DFT results

## S2TeZn3 (space group Cmc21)
HSE06 results
avg. distance from S to its 4 NNs: 2.366 Å

## Mg2Cd2Zn2Se5S (space group C2)
PBEsol results
avg. distance from S to its 4 NNs: 2.415 Å
avg. distance from Se to its 4 NNs: 2.554 Å